Calculated properties

crystal; method; remark; log10 of the rate constant in cm³ molecule⁻¹ s⁻¹ (100 °C, high-pressure limit); log10 of the rate constant in cm³ molecule⁻¹ s⁻¹ (200 °C, high-pressure limit); log10 of the rate constant in cm³ molecule⁻¹ s⁻¹ (300 °C, high-pressure limit); log10 of the rate constant in cm³ molecule⁻¹ s⁻¹ (400 °C, high-pressure limit)
the gas-phase abstraction Ga(CH3)3 + OH → Ga(CH2)(CH3)2 + H2O; transition-state theory with Eckart tunneling on ωB97M-V//ωB97X-D3(BJ); "in ωB97M-V at 300 °C it's limited by collisions, so only an upper bound; overstated, as the saddle lies below the reactants"; -9.2; -9.2; -9.3; -9.4